Simulation summary

[Boltzmann equation in r2SCAN] Sc3RhO (scandium rhodium oxide) [#63] (remark: without scattering by electrons; metallic, and in good metals electrons carry most of the heat; the lattice part leaves out scattering by electrons, so may be too high): ratio of the best direction's lattice thermal conductivity to the worst's at 300 K by the Boltzmann equation in r2SCAN = 1.97, lattice thermal conductivity in its worst direction at 300 K by the Boltzmann equation in r2SCAN = 2.90 W/(m K), mean lattice thermal conductivity in r2SCAN at 300 K = 4.2 W/(m K)
[Boltzmann equation in r2SCAN] intermetallic ScPtBi [#216] (remark: without scattering by electrons): ratio of the best direction's lattice thermal conductivity to the worst's at 300 K by the Boltzmann equation in r2SCAN = 1.00, lattice thermal conductivity in its worst direction at 300 K by the Boltzmann equation in r2SCAN = 12.04 W/(m K), mean lattice thermal conductivity at 300 K by the Boltzmann equation in r2SCAN = 12.04 W/(m K)
[Boltzmann equation in r2SCAN] Gd2HgO4 (gadolinium mercury oxide) [#12] (remark: without scattering by spins): ratio of the best direction's lattice thermal conductivity to the worst's at 300 K by the Boltzmann equation in r2SCAN = 1.50, lattice thermal conductivity in r2SCAN at 300 K in the worst direction = 4.22 W/(m K), mean lattice thermal conductivity at 300 K by the Boltzmann equation in r2SCAN = 5.36 W/(m K)
[Boltzmann equation in r2SCAN] RaMn2As2 (radium manganese arsenide) [#139] (remark: without scattering by spins): ratio of the best direction's lattice thermal conductivity to the worst's at 300 K by the Boltzmann equation in r2SCAN = 1.64, lattice thermal conductivity in its worst direction at 300 K by the Boltzmann equation in r2SCAN = 2.60 W/(m K), mean lattice thermal conductivity in r2SCAN at 300 K = 3.72 W/(m K)
[Boltzmann equation in r2SCAN] Cd3MnTe4 (cadmium manganese telluride) [#25] (remark: without scattering by spins): ratio of the best direction's lattice thermal conductivity to the worst's at 300 K by the Boltzmann equation in r2SCAN = 1.11, lattice thermal conductivity in its worst direction at 300 K by the Boltzmann equation in r2SCAN = 4.54 W/(m K), mean lattice thermal conductivity in r2SCAN at 300 K = 4.73 W/(m K)
[Boltzmann equation in r2SCAN] BaCaCoN2 (barium calcium cobalt nitride) [#12] (remark: without scattering by spins): ratio of the best direction's lattice thermal conductivity to the worst's at 300 K by the Boltzmann equation in r2SCAN = 1.71, lattice thermal conductivity in its worst direction at 300 K by the Boltzmann equation in r2SCAN = 3.52 W/(m K), mean lattice thermal conductivity in r2SCAN at 300 K = 4.84 W/(m K)
[Boltzmann equation in r2SCAN] CsGaP [Immm] (remark: without scattering by electrons): ratio of the best direction's lattice thermal conductivity to the worst's at 300 K by the Boltzmann equation in r2SCAN = 5.06, lattice thermal conductivity in its worst direction at 300 K by the Boltzmann equation in r2SCAN = 0.61 W/(m K), mean lattice thermal conductivity in r2SCAN at 300 K = 1.6 W/(m K)
[Boltzmann equation in r2SCAN] Nd3GaTe2 [Immm] (remark: without scattering by electrons; metallic, and in good metals electrons carry most of the heat; the lattice part leaves out scattering by electrons, so may be too high): ratio of the best direction's lattice thermal conductivity to the worst's at 300 K by the Boltzmann equation in r2SCAN = 1.28, lattice thermal conductivity in its worst direction at 300 K by the Boltzmann equation in r2SCAN = 10.75 W/(m K), mean lattice thermal conductivity in r2SCAN at 300 K = 12.2 W/(m K)
[Boltzmann equation in r2SCAN] La2SnO [P4/nmm] (remark: without scattering by electrons; metallic, and in good metals electrons carry most of the heat; the lattice part leaves out scattering by electrons, so may be too high): ratio of the best direction's lattice thermal conductivity to the worst's at 300 K by the Boltzmann equation in r2SCAN = 2.46, lattice thermal conductivity in its worst direction at 300 K by the Boltzmann equation in r2SCAN = 3.28 W/(m K), mean lattice thermal conductivity in r2SCAN at 300 K = 6.47 W/(m K)
[Boltzmann equation in r2SCAN+rVV10] MgZnSeS [#156]: ratio of the best direction's lattice thermal conductivity to the worst's at 300 K by the Boltzmann equation in r2SCAN = 1.39, lattice thermal conductivity in its worst direction at 300 K by the Boltzmann equation in r2SCAN = 13.65 W/(m K), mean width of the phonons, as a share of their frequency, in r2SCAN with dispersion forces at 300 K = 1.0 %, mean lattice thermal conductivity at 300 K by the Boltzmann equation in r2SCAN = 17.15 W/(m K)
[Boltzmann equation in r2SCAN] Cu2CdSnTe2Se2 [#42] (remark: without scattering by electrons): ratio of the best direction's lattice thermal conductivity to the worst's at 300 K by the Boltzmann equation in r2SCAN = 1.22, lattice thermal conductivity in its worst direction at 300 K by the Boltzmann equation in r2SCAN = 3.64 W/(m K), mean lattice thermal conductivity at 300 K by the Boltzmann equation in r2SCAN = 4.13 W/(m K)
[Boltzmann equation in r2SCAN] MgZn2Te3 (magnesium zinc telluride) [#9]: ratio of the best direction's lattice thermal conductivity to the worst's at 300 K by the Boltzmann equation in r2SCAN = 1.10, lattice thermal conductivity in its worst direction at 300 K by the Boltzmann equation in r2SCAN = 11.57 W/(m K), mean width of the phonons, as a share of their frequency, in r2SCAN at 300 K = 1.0 %, mean lattice thermal conductivity in r2SCAN at 300 K = 12.03 W/(m K)